First-principles data

| Compound | System | Functional | Remark | Elastic tensor component C$_{44}$ [GPa] | Elastic tensor component C$_{55}$ [GPa] | Elastic tensor component C$_{66}$ [GPa] |
|---|---|---|---|---|---|---|
| polar orthorhombic (Pca21) HfO$_2$ with Ti on 6.25% of the cation sites | Hf$_{30}$Ti$_2$O$_{64}$ SQS (one configuration), (111) film, in-plane strain 0% biaxial, single domain, long axis labelled 1, polarization axis labelled 3 with its sense taken from the fluorite parent | PBEsol | not checked against measurements | 89 | 86 | 130 |
| polar orthorhombic (Pca21) ZrO2 with Sb on 18.8% of the cation sites and compensating vacancies on 4.69% of the O sites | stress-free, one quasi-random Zr26Sb6O61 cell, single domain, axis 1 the long one and 3 along the polarization as counted from fluorite | PBEsol | not checked against measurements | 69 | 53 | 86 |
| polar orthorhombic (Pca21) ZrO$_2$ with Ti on 6.25% of the cation sites | Zr$_{30}$Ti$_2$O$_{64}$ SQS (one configuration), (001) film, in-plane strain +3% biaxial, single domain, long axis labelled 1, polarization axis labelled 3 with its sense taken from the fluorite parent | LDA | not checked against measurements | 76 | 52 | 87 |
| Pca2_1 ZrO$_2$:Sn with 3.12% Sn on the cation sublattice and 3.12% uncompensated O vacancies on the O sublattice | cell and ions relaxed to zero stress, single Zr$_{31}$SnO$_{62}$ SQS cell, single-domain state, 1 along the long axis, 3 along P measured from the fluorite phase | LDA | not checked against measurements | 82 | 86 | 114 |
| aluminum- and yttrium-doped Pca2_1 Hf$_{0.5}$Zr$_{0.5}$O$_2$ with the two dopants on 6.25% and 6.25% of the cation sites respectively and 3.12% of the O sites vacant for charge compensation | cell and ions relaxed to zero stress, single Hf$_{14}$Zr$_{14}$Al$_2$Y$_2$O$_{62}$ SQS cell, single-domain state, 1 along the long axis, 3 along P measured from the fluorite phase | r2SCAN+rVV10 | not checked against measurements | 58 | 56 | 94 |
| polar orthorhombic (Pca21) ZrO$_2$ with Dy on 6.25% of the cation sites and compensating vacancies on 1.56% of the O sites | cell and ions relaxed to zero stress, single Zr$_{30}$Dy$_2$O$_{63}$ SQS cell, single-domain state, 1 along the long axis, 3 along P measured from the fluorite phase | r2SCAN | not checked against measurements | 80 | 71 | 106 |
| polar orthorhombic (Pca21) HfO$_2$ with Mg on 3.12% of the cation sites and compensating vacancies on 1.56% of the O sites | Hf$_{31}$MgO$_{63}$ SQS (one configuration), (111) film, in-plane strain +3% biaxial, single domain, long axis labelled 1, polarization axis labelled 3 with its sense taken from the fluorite parent | r2SCAN+rVV10 | not checked against measurements | 72 | 43 | 91 |
| polar orthorhombic (Pca21) Hf$_{0.5}$Zr$_{0.5}$O$_2$ with Ce on 25% of the cation sites | cell and ions relaxed to zero stress, single Hf$_{12}$Zr$_{12}$Ce$_8$O$_{64}$ SQS cell, single-domain state, 1 along the long axis, 3 along P measured from the fluorite phase | r2SCAN | not checked against measurements | 75 | 65 | 95 |
| ZrO$_2$:(Lu,Ta) in the polar Pca2₁ phase, on 3.12% and 3.12% of cation sites respectively | cell and ions relaxed to zero stress, single Zr$_{30}$LuTaO$_{64}$ SQS cell, single-domain state, 1 along the long axis, 3 along P measured from the fluorite phase | r2SCAN+rVV10 | not checked against measurements | 87 | 89 | 126 |
| polar orthorhombic (Pca21) Hf$_{0.5}$Zr$_{0.5}$O$_2$ with Ce on 18.8% of the cation sites | cell and ions relaxed to zero stress, single Hf$_{13}$Zr$_{13}$Ce$_6$O$_{64}$ SQS cell, single-domain state, 1 along the long axis, 3 along P measured from the fluorite phase | r2SCAN | not checked against measurements | 80 | 70 | 103 |
| orthorhombic Pca2₁ HfO$_2$ | biaxially strained (-2%) (011) film, monodomain state, direction 1 the long axis and direction 3 the polar axis, with P measured from fluorite | PBEsol | not checked against measurements | 91 | 102 | 145 |
| polar orthorhombic (Pca21) HfO$_2$ with Fe on 12.5% of the cation sites and compensating vacancies on 3.12% of the O sites | cell and ions relaxed to zero stress, single Hf$_{28}$Fe$_4$O$_{62}$ SQS cell, single-domain state, 1 along the long axis, 3 along P measured from the fluorite phase | r2SCAN | not checked against measurements | 77 | 59 | 91 |
| polar orthorhombic (Pca21) Hf$_{0.5}$Zr$_{0.5}$O$_2$ with Al on 6.25% of the cation sites and compensating vacancies on 1.56% of the O sites | Hf$_{15}$Zr$_{15}$Al$_2$O$_{63}$ SQS (one configuration), (111) film, in-plane strain +2% biaxial, single domain, long axis labelled 1, polarization axis labelled 3 with its sense taken from the fluorite parent | r2SCAN+rVV10 | not checked against measurements | 70 | 2 | 88 |
| polar orthorhombic (Pca21) ZrO$_2$ with Mg on 3.12% of the cation sites and compensating vacancies on 1.56% of the O sites | Zr$_{31}$MgO$_{63}$ SQS (one configuration), (111) film, in-plane strain +1% biaxial, single domain, long axis labelled 1, polarization axis labelled 3 with its sense taken from the fluorite parent | r2SCAN | not checked against measurements | 76 | 64 | 101 |
| polar orthorhombic (Pca21) ZrO$_2$ with In on 6.25% of the cation sites and compensating vacancies on 1.56% of the O sites | Zr$_{30}$In$_2$O$_{63}$ SQS (one configuration), (111) film, in-plane strain -2% biaxial, single domain, long axis labelled 1, polarization axis labelled 3 with its sense taken from the fluorite parent | PBEsol | not checked against measurements | 77 | 80 | 110 |
| polar orthorhombic (Pca21) ZrO$_2$ with C on 6.25% of the cation sites | cell and ions relaxed to zero stress, single Zr$_{30}$C$_2$O$_{64}$ SQS cell, single-domain state, 1 along the long axis, 3 along P measured from the fluorite phase | r2SCAN | not checked against measurements | 72 | 67 | 98 |
| HfO$_2$:(Sc,Ta) in the polar Pca2₁ phase, on 3.12% and 3.12% of cation sites respectively | cell and ions relaxed to zero stress, single Hf$_{30}$ScTaO$_{64}$ SQS cell, single-domain state, 1 along the long axis, 3 along P measured from the fluorite phase | LDA | not checked against measurements | 96 | 101 | 144 |
| polar orthorhombic (Pca21) HfO2 with La on 12.5% of the cation sites and Nb on 12.5% of the cation sites | stress-free, one quasi-random Hf24La4Nb4O64 cell, single domain, axis 1 the long one and 3 along the polarization as counted from fluorite | LDA | not checked against measurements | 83 | 76 | 117 |
| polar orthorhombic (Pca21) Hf0.5Zr0.5O2 | (001) film at +3% biaxial strain, one quasi-random Hf16Zr16O64 cell, single domain, axis 1 the long one and 3 along the polarization as counted from fluorite | r2SCAN+rVV10 | not checked against measurements | 84 | 57 | 93 |
| polar orthorhombic (Pca21) ZrO2 with Gd on 3.12% of the cation sites, Sc on 3.12% of the cation sites and compensating vacancies on 1.56% of the O sites | stress-free, one quasi-random Zr30GdScO63 cell, single domain, axis 1 the long one and 3 along the polarization as counted from fluorite | r2SCAN | not checked against measurements | 79 | 74 | 109 |
| ZrO$_2$:(Y,Ta) in the polar Pca2₁ phase, on 12.5% and 12.5% of cation sites respectively | cell and ions relaxed to zero stress, single Zr$_{24}$Y$_4$Ta$_4$O$_{64}$ SQS cell, single-domain state, 1 along the long axis, 3 along P measured from the fluorite phase | LDA | not checked against measurements | 84 | 88 | 125 |
| polar orthorhombic (Pca21) Hf$_{0.5}$Zr$_{0.5}$O$_2$ with Gd on 6.25% of the cation sites and compensating vacancies on 1.56% of the O sites | Hf$_{15}$Zr$_{15}$Gd$_2$O$_{63}$ SQS (one configuration), (111) film, in-plane strain -1% biaxial, single domain, long axis labelled 1, polarization axis labelled 3 with its sense taken from the fluorite parent | r2SCAN+rVV10 | not checked against measurements | 88 | 86 | 122 |
| polar orthorhombic (Pca21) ZrO2 with Te on 3.12% of the cation sites | stress-free, one quasi-random Zr31TeO64 cell, single domain, axis 1 the long one and 3 along the polarization as counted from fluorite | r2SCAN+rVV10 | not checked against measurements | 87 | 90 | 122 |
| polar orthorhombic (Pca21) Hf$_{0.5}$Zr$_{0.5}$O$_2$ with Y on 6.25% of the cation sites and compensating vacancies on 1.56% of the O sites | cell and ions relaxed to zero stress, single Hf$_{15}$Zr$_{15}$Y$_2$O$_{63}$ SQS cell, single-domain state, 1 along the long axis, 3 along P measured from the fluorite phase | r2SCAN+rVV10 | not checked against measurements | 87 | 83 | 118 |